First-principles data

r2SCAN+D3(BJ) gives SrGaTaO5 in C2/c an electron effective mass of 0.76 m_0.